DFT results

Compound, Symmetry, Case, Method, Remark, Isotropic hyperfine constant a(²⁵Mg) [MHz], Axial component b of the ²⁵Mg hyperfine tensor (A_∥ = A_iso + 2b) [MHz]
MgO, Fm-3m, "N on O's site next to Na on Mg's site, charge 0, spin 1, about C2v symmetry, nucleus: Mg with 5 O at 2.02 to 2.12 Å and 1 N at 2.22 Å, 2.22 Å from the atom with the most spin, mean of 4 alike", PBEsol on HSE06 geometries, the isotropic part lacks core polarization, 1.69, -0.41